First-principles data

Compound, Symmetry, System, Functional, Remark, Result
non-crystalline Ga-Zn oxide of metal composition Ga:Zn = 5:1, -, "Ga atom (bonded to 5 O; 3.37 Å from the defect) at interstitial H (charge -1; as a hydroxyl; nearest metals Ga at 2.4 Å, Ga at 2.6 Å, Ga at 2.7 Å, Zn at 3.0 Å and Ga at 3.2 Å)", LAK on r²SCAN geometries, such values missed their lab check; a learned potential made the glass; metals trap two of the electrons, ⁷¹Ga quadrupole coupling constant (C_Q) 16.9 MHz
indium gallium zinc oxide, P2/m, "F-Al pair (F_i–Al_Ga), cation-ordered cell, M = 2 μB at charge +1, M = 1 μB at charge 0", DD-r²SCAN, the same atoms are lower as another defect, E(1+/0) - E_VBM 1.06 eV; E_CBM - E(1+/0) 3.03 eV
β-trisilicon tetranitride, -, "vacancy-Al pair (V_N–Al_Si), N site with 3 Si ligands, mean bond length 1.73 Å, net spin moment 0 μB when the charge is +2 and 1 μB when it is +1", HISS, one charge is never the lowest (negative U); such values missed their lab check, "E(q = +2, R_eq of q = +1) − E(q = +2, R_eq of q = +2) 1.95 eV; HR factor, q = +2, starting at the q = +1 geometry 60; effective phonon energy ħΩ in charge state +2, along the +2/+1 configuration coordinate 30 meV; E(q = +1, R_eq of q = +2) − E(q = +1, R_eq of q = +1) 2.19 eV; HR factor, q = +1, starting at the q = +2 geometry 53; effective phonon energy ħΩ in charge state +1, along the +2/+1 configuration coordinate 39 meV"
rutile germanium(IV) oxide, P4_2/mnm, "Si-Ga pair (Si_Ge–Ga_Ge), charge +1, spin 1, about Cs symmetry, nucleus: O with 1 Si at 1.85 Å, 1 Ge at 2.07 Å and 1 Ga at 2.10 Å, 3.09 Å from the atom with the most spin", r²SCAN on HSE06 geometries, in a test radical the isotropic part was over 25% off the all-electron value, isotropic ¹⁷O HFCC -39.2 MHz; ¹⁷O dipolar hyperfine coupling T (A∥ = a_iso + 2T) -48.1 MHz
"amorphous mixed oxide of indium, gallium and zinc in the atomic proportions 1:1:2", -, "Ga atom (with a share of the trapped electrons; neighbours O at 1.87, 1.91 and 1.94 Å; nearest metal Zn at 2.46 Å; 1.51 Å from the defect) at an O vacancy with one H 2.1 Å away (charge -1; as H on metal; the missing O was bonded to 1 Ga and 3 Zn; the metals nearest to the vacant site are Ga at 1.5 Å, Zn at 1.7 Å, Zn at 1.8 Å, Zn at 2.0 Å and Zn at 3.3 Å)", DFT (r2SCAN), "a learned potential made the glass; it may ionize in a larger cell; metals trap two of the electrons, and in HSE06 such forms are almost never as stable as charge +1", increase in s-electron count within the atomic sphere relative to the same atom without the defect 0.10
bare MgO(100), -, "ordered monolayer of the thiol C4H10S (R-SH → RS* + H*, R = butyl, H* on a surface anion), 3.25 molecules per nm², 2 per cell", BEEF-vdW on rev-vdW-DF2 geometries, "not checked against measurements; protons moved, so the layer isn't quite the equation's product", "average reaction energy per adsorbate (uncoated surface and gas as reference, negative = favourable) -0.49 eV"
osmium, P6_3/mmc, "vacancy-assisted Re migration, on the Os sublattice, in a pair with one Os vacancy", DFT (r2SCAN), this method missed its lab check on differences between solutes, intrinsic diffusion activation energy (equilibrium vacancies) 6.53 eV; diffusion activation energy at constant vacancy concentration 3.26 eV
one Ta atom filling a single Co vacancy 1.9 Å beneath the Co/Si-terminated (110) facet of CoSi2, -, Ta does not stay on-site when relaxed, rev-vdW-DF2, "this method missed its lab check on pure metals; metastable, as the impurity lies lower away from the site; reference state: metastable, as the impurity lies lower away from the site", "solute segregation energy (zero at the corresponding site 3.8 Å deep, negative where this site is more stable) -0.65 eV"
missing N atom near the interface of an Al2SiO5 film on GaN(0001), -, "4.1 Å into the GaN from interface 1, the Ga face, (0001), of GaN against Al2SiO5, total charge +2, reaction: H in the N vacancy → the vacancy + H on a nearby anion", r²SCAN + transition-state theory with a kT/h prefactor, one path at one site in one model; not checked against measurements, log10 of the zero-point-energy-corrected forward reaction frequency in Hz (s⁻¹) at 125 °C -14.8; log10 of the zero-point-energy-corrected forward reaction frequency in Hz (s⁻¹) at 400 °C -3.2; log10 of the ZPE-corrected reverse rate constant in s⁻¹ at 125 °C -2.8; log10 of the ZPE-corrected reverse rate constant in s⁻¹ at 400 °C 3.8
monoclinic ZrO2, P21/c, "F on O's site next to Ti on Zr's site, charge -1, spin 1, on the O site with 3 Zr at a mean 2.09 Å, about C1 symmetry, nucleus: F with 2 Zr at 2.15 to 2.26 Å and 1 Ti at 2.20 Å, part of the defect, 2.2 Å from the atom with the most spin", hybrid DFT (HSE06), -, spin-up minus spin-down electron count in the atom's Voronoi cell 0.022 electrons; site-projected net spin of p character (PAW sphere) 0.002 electrons
zinc-blende boron nitride, -, "native B interstitial (B_i), total magnetic moment 1 μB for q = 0 and 0 μB for q = -1", DD-r²SCAN, "such barriers missed their lab check, and real ones can be far lower", "classical barrier for electron capture at charge state 0 (configuration-coordinate diagram) 0.78 eV; non-radiative electron-capture barrier by Marcus theory, starting from charge state 0 0.71 eV"
rutile tin(IV) oxide, -, "In substituting for Sn (In_Sn), charge +1, spin 1, about C2v symmetry, nucleus: O with 2 Sn at 2.17 to 2.18 Å and 1 In at 2.31 Å, with the most spin, mean of 2 alike", r²SCAN on HSE06 geometries, -, oxygen-17 quadrupole coupling constant (QCC) -10.1 MHz; spin-up minus spin-down electron count in the atom's Voronoi cell 0.741 electrons
reaction MoO2Cl2* + Si* → MoO2Cl* + SiCl* on Si-terminated Mo3Si(110) precovered with 11.8 O per nm², -, slab area 1.35 × 10⁻¹⁴ cm² per cell, r²SCAN+rVV10//rev-vdW-DF2, "the same calculation in rev-vdW-DF2 missed its lab check on clean surfaces' barriers; the surface itself rearranges; the layer rearranges into a higher form than its reference, and a lower one may exist; an adsorbed state may be short-lived; the layer has a lower arrangement that the search missed; the barrier may be too high, as the path starts above the reactants' lowest state", transition-state energy relative to the separately adsorbed products 5.33 eV
sapphire (aluminum(III) oxide), -, "Ni substituting for Al (Ni_Al), total magnetic moment 2 μB for q = -1 and 1 μB for q = -2", HISS, "the carrier changes its orbital on the way; such barriers missed their lab check, and real ones can be far lower", "non-radiative electron-capture barrier by Marcus theory, starting from charge state -1 0.01 eV"
a-HfO2 functionalized with OH at 6.7 groups/nm², -, "C atom (in C12H33HfN4; bonded to 3 H and N; one of 4 alike) of reacted Hf(NEtMe)4 (turned into C12H33HfN4 (with H from the slab, on O)), 0.42 nm⁻² coverage", HSE06 ΔSCF on r²SCAN+rVV10 geometries, "not checked against measurements; one small patch, and a learned potential made the glass; other products may be lower", "C 1s core-level shift (CLS) vs. C bonded to 3 H and N in gas-phase TEMAH, averaged over 4 such atoms -1.19 eV"
bare Rh(111), -, "ordered monolayer of the phosphonic acid C6H7O3P (R-PO(OH)2 → RPO3* + H2, R = phenyl), 4.6 molecules per nm², 2 per cell", r²SCAN+rVV10 on rev-vdW-DF2 geometries, this kind of calculation missed its lab check; such changes were mostly too negative, ΔWF upon coating -1.14 eV
elemental silicon, -, "Ni-S pair (Ni_i–S_Si), charge 0, Cs symmetry, atom: the defect's S, with 1 Ni and 3 Si as neighbours", DFT (r2SCAN), -, largest principal self-force constant with all other atoms frozen 14.8 eV/Å²; on-site force constant along the intermediate principal axis (all other atoms fixed) 6.05 eV/Å²; smallest eigenvalue of the on-site force-constant matrix with all other atoms held fixed 4.90 eV/Å²
"amorphous mixed oxide of indium, gallium and zinc in the atomic proportions 2:3:1", -, "Ga atom (bonded to 5 O; 3.90 Å from the defect) at interstitial H (charge -1; as H on metal; nearest metals Ga at 1.6 Å, Ga at 2.3 Å, Ga at 2.5 Å, Ga at 2.7 Å and Ga at 3.0 Å)", DFT (r2SCAN), such values missed their lab check; a learned potential made the glass; usually not the lowest form at this charge, ⁷¹Ga quadrupole coupling constant (C_Q) -11.2 MHz; η (EFG) 0.70
bare Ta(110), -, "surface Ta atom (bonded to 10 Ta, and to Cl of the adsorbate; 0.1 Å above the adsorbate-free surface's top heavy atom; one of 3 alike) beside the adsorbed product of the step SiH2Cl2 → SiH2Cl* + Cl*, coverage 0.81 per nm²", r²SCAN ΔSCF on r²SCAN+rVV10 geometries, "its lab check passed, but had no case like this; the product may have lower forms", "E_B(Ta 4f7/2) (E_F = 0, calibrated to one experimental line) 22.13 eV; binding energy offset of the tantalum 4f7/2 photoemission peak from the substrate's own peak 0.56 eV; Ta 4f7/2 CLS in the initial-state approximation, relative to the substrate peak 0.67 eV; screening component of the substrate-referenced tantalum 4f7/2 binding-energy shift -0.11 eV"
the reaction H2* → 2 H* on Al-terminated γ-TiAl(110) precovered with 4.4 N(CH3)2 per nm², -, 1.37 nm² cell, RPBE//rev-vdW-DF2, not checked against measurements, ΔE of reaction with adsorbates at infinite separation -1.32 eV
zirconium disilicide, Cmcm, "Rh substituting for Si (Rh_Si), lowest-energy inequivalent site", DFT (r2SCAN), -, QTAIM atomic charge q(Rh) -0.94 e; local magnetic moment on Rh 0 Bohr magnetons; relaxation volume 0.6 Å3; shortest Rh-Si interatomic distance 2.51 angstrom; shortest Rh-Zr interatomic distance 2.86 angstrom
Sn–O bond cleavage in Sn(OH)F2-OSn(OH)3 (a cluster model of SnO2) by HF together with H3O⁺ in aqueous solution, -, "3 more waters included explicitly, 1 mol dm⁻³ etchant with its components already associated, metal first takes up the new ligand", ωB97M-V/SMD//B3LYP-D4, "this method missed its lab check; the vibrations don't confirm a saddle; includes the metal's uptake of water; the metal may hold too few waters; forms with a further bridge, which can be much lower, were left out", "ΔG‡(TS1) vs. separated reactants (Sn–F formation + H transfer, 25 °C) -112.0 kJ/mol"
tantalum disilicide, P6_222, "bound H–vacancy pair, with the vacancy on the Ta site,, hydrogen with 2 Si and 1 Ta in its coordination shell", r²SCAN+rVV10 on rescaled r²SCAN geometries, not checked against measurements, "vacancy trapping energy of interstitial hydrogen neglecting zero-point energy (positive when trapping is favorable) 0.57 eV; trapping energy of interstitial hydrogen at the vacancy (positive if trapping is favourable, including r2SCAN zero-point energy) 0.59 eV"
anatase-type TiO2–SiO2 superlattice with (100) stacking, -, "2 and 2 cation planes in turn, stress-free, space group P2/m, the ideal anatase cell's axes, single domain at 0 K and fixed strain", DFT (LDA), the same calculation in r2SCAN+rVV10 missed its lab check, lowest principal static dielectric constant 11.1; intermediate principal static relative permittivity 14.6; maximum principal static relative permittivity 21.8